First-principles data

tetragonal As2Ca4CsRb3Sb2 in I4mm, tetragonal / DFT-LDA / E_mix (ref. Cs2Ca2AsSb and Rb2Ca2AsSb, both P4mm) -0.553 meV per atom